DFT results

Calculations on the reaction O-H* + SnCl4 → O-SnCl3* + HCl on amorphous Si2N2O (1.7 NH2/nm², 3.4 OH/nm², 3.4 NH/nm²) (simulation cell cross-section 1.18 nm²) with r2SCAN+rVV10 (remark: one patch of a glass that a learned potential made; the slab has a lower form) yield a dTS(Sn–O) of the bond formed in the reaction of 2.09 Å, a dTS(O–H) of the bond cleaved in the reaction of 1.08 Å, a dTS(Sn–Cl) of the bond cleaved in the reaction of 3.19 Å and a lower limit of the transition-state imaginary frequency of 51 1/cm.